Calculations on the reaction OH* + FC6H4NH2 → C6H5FN* + H2O on amorphous SiO2 with 4.1 OH per nm² (1.45 nm² cell) with r2SCAN+rVV10 (remark: this method missed its lab check on barriers; one patch of a glass that a learned potential made; the slab has a lower form) yield a barrier height measured from the adsorbed state of 1.65 eV and a transition-state energy relative to the separated reactants of 0.51 eV.
Calculations on the reaction Ti(NMe2)4 → C8H23N4Ti* + H* (by C-H scission; Ti(NMe2)4 = tetrakis(dimethylamido)titanium) on clean tungsten (110) surface (1.13 nm² cell) with RPBE//r2SCAN+rVV10 (remark: r2SCAN+rVV10 missed its lab check on barriers) yield a barrier height measured from the adsorbed state of 0.39 eV and a transition-state energy relative to the separated reactants of 0.29 eV.
With rev-vdW-DF2//r2SCAN+rVV10, we obtain for the reaction BuSH → SBu* + H* (by S-H scission, with the H going to the surface's N; BuSH = butanethiol) on pristine TiN(100) (1.16 nm² cell) (remark: r2SCAN+rVV10 missed its lab check on barriers) a barrier height measured from the adsorbed state of 0.32 eV and a transition-state energy relative to the separated reactants of -0.61 eV.
With rev-vdW-DF2//r2SCAN+rVV10, we obtain for the reaction SiH4(g) → SiH3* + H* (dissociative adsorption; SiH3 goes to the As atom and H to the Si atom) at the two atoms of one dimer (bare Si and bare As) on clean Si(001)-(2×1) (2.36 nm² cell) (remark: r2SCAN+rVV10 missed its lab check on barriers) a ΔE‡ (from the adsorbed state) of 0.40 eV, a transition-state energy relative to the separated reactants of 0.29 eV, a reverse reaction barrier of 1.46 eV and a max(E_j − E_i) over all states i and later states j of the reaction path of 0.40 eV.
Calculations on the reaction Si-CH3 + HCl → Si-Cl + CH4 of one molecule with one Si-CH3 bond in amorphous organosilicate dielectric (SiCOH) averaging 0.33 methyl groups per silicon atom (simulated as Si30C10O55H30) (at the bond with the lowest transition state found) with r2SCAN on r2SCAN+rVV10 geometries (remark: barely checked against measurements; the glass is a bond-switching model; probably about 0.2 eV too low, to judge by coupled cluster on molecules) yield a transition-state energy above the molecule's lowest state beside the bond of 1.94 eV.
With HSE06-D3(BJ)//r2SCAN+rVV10, we obtain for the reaction C6H6N* + H* → aniline at a full inhibitor layer of aniline (bound by aniline + OH* → C6H6N* + H2O; 2.7 per nm²) on amorphous MoO3 with 4.1 OH/nm² (model of the native oxide on Mo) (1.46 nm² cell) (remark: r2SCAN+rVV10 missed its lab check on layers' densities and losses; from a constrained structure, not a true saddle; one patch of a glass that a learned potential made) an activation energy barrier of 0.93 eV.
Calculations on the etch step (*Ge)SiF3 → *GeF + SiF2(g) (SiF2 leaving; once the site has reacted with 2 F2; Ge in place of two of the site's Si neighbours) on Si(100) 2×1 with both atoms of every dimer bearing one F (1.18 nm² cell) with rev-vdW-DF2//r2SCAN+rVV10 (remark: r2SCAN+rVV10 missed its lab check on barriers; other bonds change too; the products lie above the transition state; the saddle covers only part of the step) yield an activation energy E_a of 2.77 eV and a max_(i<j) (E_j − E_i) along the reaction path, including desorption of 2.89 eV.
With r2SCAN+rVV10, we obtain for the reaction Cl* + H* → HCl(g) (recombinative desorption) at neighbouring atoms of two dimers in one row (Si-Cl and Ge-H) on otherwise hydrogen-covered silicon (001)-(2×1) surface (2.36 nm² cell) (remark: this method missed its lab check on barriers; a lower path may exist; a spin crossing wasn't calculated; no saddle was found) a reaction barrier of 2.86 eV.
Calculations on the reaction Sc (adatom) + Ga (top layer) → Sc (top layer) + Ga (adatom) (an adatom's exchange into the top layer) on clean GaN(10-10) (1.32 nm² cell) with r2SCAN+rVV10 (remark: not checked against measurements) yield a reaction barrier of 0.40 eV and a reverse reaction barrier of 1.97 eV.
Calculations on the reaction O-H* + SiMe3(OMe) → O-SiMe3* + MeOH (first ligand exchange) on hydroxylated monoclinic HfO2(-111), with 2.3 terminal OH and 2.3 bridging OH per nm² (1.31 nm² cell) with HSE06-D3(BJ)//r2SCAN+rVV10 (remark: r2SCAN+rVV10 missed its lab check on barriers; the barrier may be largely the molecule's release from another site; the saddle covers only part of the step) yield a ΔE‡ (from the adsorbed state) of 0.86 eV, a transition-state energy relative to the separated reactants of -0.55 eV, a ΔE‡_rev (adsorbed products) of 0.70 eV and a ΔE‡_overall, largest rise from any state to a subsequent one, desorption step included of 1.26 eV.
Calculations on the reaction Mo(NMe2)4 → Mo(NMe2)3* + NMe2* (Mo(NMe2)4 = tetrakis(dimethylamido)molybdenum) on bare Pt(111) (1.07 nm² cell) with RPBE//r2SCAN+rVV10 (remark: r2SCAN+rVV10 missed its lab check on barriers; a higher saddle may lie on the way; crowded by its periodic images; its electronic state is in doubt; other bonds change too) yield a barrier height measured from the adsorbed state of 0.44 eV and a transition-state energy relative to the separated reactants of 0.38 eV.
With HSE06-D3(BJ)//r2SCAN+rVV10 with a CCSD(T) cluster correction, we obtain for the reaction N-H* + SiH2Cl2 → N-SiHCl2* + H2 (first ligand exchange) on β-Si3N4(0001) surface with 6.0 NH2/nm² and 6.0 NH/nm² (1.50 nm² cell) (remark: r2SCAN+rVV10 missed its lab check on barriers; other bonds change too) an intrinsic activation energy (adsorbed state to transition state) of 1.41 eV, a transition-state energy relative to the separated reactants of 0.79 eV, a ΔE‡_rev (adsorbed products → TS) of 1.97 eV and an effective activation barrier E_eff (maximum height of any state above any preceding state, desorption included) of 1.41 eV.
Calculations on the reaction Si-CH3 + H2S → Si-SH + CH4 of one molecule with one Si-CH3 bond in hydrogenated amorphous SiCN with 39 atomic percent hydrogen (simulated as Si36N22C28H54) (at the bond with the lowest transition state found) with r2SCAN+rVV10 (remark: barely checked against measurements; the glass is a bond-switching model; probably about 0.2 eV too low, to judge by coupled cluster on molecules; a higher saddle may lie on the way) yield a transition-state energy above the molecule's lowest state beside the bond of 1.60 eV.
Calculations on the reaction SiMe3(NMe2) → SiMe3* + NMe2* (dissociative adsorption) on pristine RuO2(110) surface (1.18 nm² cell) with RPBE//r2SCAN+rVV10 (remark: r2SCAN+rVV10 missed its lab check on barriers; a higher saddle may lie on the way; its electronic state is in doubt; r2SCAN+rVV10's magnetism here may be an artefact) yield a ΔE‡ (from the adsorbed state) of 0.84 eV, a transition-state energy relative to the separated reactants of 1.28 eV, a reverse reaction barrier of 2.19 eV and a max(E_j − E_i) over all states i and later states j of the reaction path of 1.28 eV.
With rev-vdW-DF2//r2SCAN+rVV10, we obtain for the reaction butanal → C4H7O* + H* (by C-H scission) on bare Ru(0001) (1.01 nm² cell) (remark: r2SCAN+rVV10 missed its lab check on barriers) a barrier height measured from the adsorbed state of 0.15 eV and a transition-state energy relative to the separated reactants of -1.21 eV.
Calculations on the reaction C (adatom) + Ge (top layer) → C (top layer) + Ge (adatom) (an adatom's exchange into the top layer) on clean Ge(001)-(2×1) (2.56 nm² cell) with rev-vdW-DF2//r2SCAN+rVV10 (remark: not checked against measurements) yield an activation energy from an intermediate of 0.07 eV, a reverse activation energy from an intermediate of 0.88 eV and a max(E_j − E_i) over all states i and later states j of the reaction path of 0.16 eV.
Calculations on the reaction HfI4 → HfI3* + I* on bare cubic TaN(100), distorted (1.54 nm² cell) with optB88-vdW//r2SCAN+rVV10 (remark: r2SCAN+rVV10 missed its lab check on barriers; its electronic state is in doubt; the ideal slab's distortion is peculiar to this cell) yield a barrier height measured from the adsorbed state of 0.67 eV.
Calculations on the reaction IiPr → C9H15N2* + H* (by C-H scission; IiPr = 1,3-diisopropylimidazol-2-ylidene) on clean molybdenum (110) surface (1.12 nm² cell) with RPBE//r2SCAN+rVV10 (remark: r2SCAN+rVV10 missed its lab check on barriers) yield a barrier height measured from the adsorbed state of 0.81 eV and a transition-state energy relative to the separated reactants of -0.29 eV.
With RPBE//r2SCAN+rVV10, we obtain for the reaction PH3(g) → PH2* + H* (dissociative adsorption; PH2 goes to the Si atom and H to the C atom) at an atom of a step's edge and a top atom bonded to it (bare Si and bare C) on otherwise H-covered 4H-SiC(000-1) with bilayer steps (2.62 nm² cell) (remark: r2SCAN+rVV10 missed its lab check on barriers) a ΔE‡ (from the adsorbed state) of 0.55 eV, a transition-state energy relative to the separated reactants of 0.41 eV and a reverse reaction barrier of 2.57 eV.
Calculations on the reaction N-H* + SiH3Cl → N-SiH3* + HCl on amorphous Si2N2O surface model with NH2, OH and NH groups at respective areal densities of 1.7, 3.4 and 3.4 nm⁻² (1.18 nm² cell) with optB88-vdW//r2SCAN+rVV10 (remark: r2SCAN+rVV10 missed its lab check on barriers; its edge-sharing tetrahedra may be unusually reactive; one patch of a glass that a learned potential made; the saddle may be that of another motion; the slab has a lower form) yield a barrier height measured from the adsorbed state of 0.67 eV and a transition-state energy relative to the separated reactants of 0.16 eV.
Calculations on the reaction Si-N + NH3 → Si-NH2 + H-N of one molecule with one Si-N bond in SiOCN glass (H atomic fraction 11%, model stoichiometry Si40O40N18C10H14) (mean over 3 typical bonds) with rev-vdW-DF2 on r2SCAN+rVV10 geometries (remark: barely checked against measurements; the glass is a bond-switching model; probably about 0.2 eV too low, to judge by coupled cluster on molecules; at some sites the attacked bond doesn't fully break; at some sites a higher saddle may lie on the way; at some sites it includes the molecule's move from another atom, where it may react more easily) yield a transition-state energy above the molecule's lowest state beside the bond of 2.57 eV.
With ωB97M-V//r2SCAN+rVV10, we obtain for the reaction NH3(g) + H* → NH2* + H2(g) (exchange with a surface group; the molecule's H atom bonds to the surface group's H atom, and the rest of the molecule stays on the surface) at a surface Ga atom on otherwise clean GaN(11-20) surface (1.14 nm² cell) (remark: not checked against measurements; a higher saddle may lie on the way; the barrier may be largely the molecule's release from another site; the saddle covers only a later part of the step) a ΔE‡ (from the adsorbed state) of 1.80 eV, a transition-state energy relative to the separated reactants of -0.09 eV, a ΔE‡_rev (adsorbed products) of 0.13 eV and a ΔE‡_overall, largest rise from any state to a subsequent one, desorption step included of 1.80 eV.
With r2SCAN+rVV10, we obtain for the reaction Si3H8(g) + H* → SiH3* + Si2H6(g) (exchange with a surface group; the molecule's Si atom gives one of its own H atoms to the leaving group, and takes the surface's) at a surface Si atom on H-terminated Si0.75Ge0.25(001)-(2×1), pseudomorphically strained to Si (−1.0%) (2.36 nm² cell) (remark: not checked against measurements; one random arrangement of the alloy) a ΔE‡ (from the adsorbed state) of 1.97 eV, a transition-state energy relative to the separated reactants of 1.54 eV, a ΔE‡_rev (adsorbed products) of 2.02 eV and a ΔE‡_overall, largest rise from any state to a subsequent one, desorption step included of 1.97 eV.
With optB88-vdW//r2SCAN+rVV10, we obtain for the reaction C4H4N* + H2O → pyrrole + OH* at a full inhibitor layer of pyrrole (bound by pyrrole → C4H4N* + ½ H2; 4.0 per nm²) on bare Cu(111) (1.48 nm² cell) (remark: r2SCAN+rVV10 missed its lab check on layers' densities and losses; includes a rearrangement of the surface) a barrier height measured from the adsorbed state of 0.21 eV.
Calculations on the reaction O-H* + Ru(C6H6)(chd) → O-Ru(chd)(C6H6·H)* (Ru(C6H6)(chd) = (benzene)(1,3-cyclohexadiene)ruthenium) on a-Al2O3 with an OH site density of 7.2 sites/nm² (1.11 nm² cell) with rev-vdW-DF2//r2SCAN+rVV10 (remark: r2SCAN+rVV10 missed its lab check on barriers; a lower path may exist; includes a surface proton's move; one patch of a glass that a learned potential made; the slab has a lower form) yield a barrier height measured from the adsorbed state of 1.98 eV.
With ωB97M-V//r2SCAN+rVV10, we obtain for the ligand transfer F* + SiHCl(CH3)2 → Cl* + SiHF(CH3)2, which hands Cl to a top Ga atom (originally bonded to 5 F) on (01-12) GaF3 at the fivefold site (2.01 nm² cell) (remark: r2SCAN+rVV10 missed its lab check on barriers) a barrier height measured from the adsorbed state of 0.48 eV, a transition-state energy relative to the separated reactants of -0.66 eV and a barrier for the reverse step, starting from the adsorbed products of 0.75 eV.
With RPBE//r2SCAN+rVV10, we obtain for the reaction O-Ta(NtBu)(NEt2)2* + H2O → O-Ta(NtBu)(NEt2)(OH)* + HNEt2 (co-reactant's ligand exchange; following O-H* + Ta(NtBu)(NEt2)3 → O-Ta(NtBu)(NEt2)2* + HNEt2; the grafted Ta is bonded to two O of the surface) on amorphous InGaZnO4 surface bearing 6.9 OH groups per nm² (1.16 nm² cell) (remark: r2SCAN+rVV10 missed its lab check on barriers; a higher saddle may lie on the way; one patch of a glass that a learned potential made; the reference surface relaxed to a lower form) a ΔE‡ (from the adsorbed state) of 0.75 eV, a transition-state energy relative to the separated reactants of 0.45 eV and a ΔE‡_rev (adsorbed products) of 0.69 eV.
Calculations on the reaction H2(g) → H* + H* (dissociative adsorption; H goes to the In adatom and H to the In rest atom) at an adatom and the nearest rest atom (bare In and bare In) on clean In-adatom InN(0001)-(2×2) surface (1.30 nm² cell) with RPBE//r2SCAN+rVV10 (remark: r2SCAN+rVV10 missed its lab check on barriers; the path was followed in a higher electronic state) yield a ΔE‡ (from the adsorbed state) of 0.71 eV, a reverse reaction barrier of 1.08 eV and a max(E_j − E_i) over all states i and later states j of the reaction path of 0.78 eV.